Computed values

crystalline Rh3Ir–Al2O3 interface, interfacial oxygen 7 nm⁻² | DFT-r2SCAN (remark: a learned potential made the glass) | workfunction of the detached gate metal: 6.219 eV | ideal work of separation with unrelaxed surfaces: 1.271 J/m²
Nb–Al2O3 interface | DFT-r2SCAN (remark: a learned potential made the glass) | workfunction of the detached gate metal: 3.790 eV | ideal work of separation with unrelaxed surfaces: 2.509 J/m²
crystalline MoZrN2–HfSiO4 interface, interfacial oxygen 2 nm⁻² | DFT-r2SCAN (remark: a learned potential made the glass) | workfunction of the detached gate metal: 4.641 eV | ideal work of separation with unrelaxed surfaces: 2.847 J/m²
OsSr–HfO2 interface | DFT-r2SCAN (remark: a learned potential made the glass) | workfunction of the detached gate metal: 2.615 eV | ideal work of separation with unrelaxed surfaces: 2.353 J/m²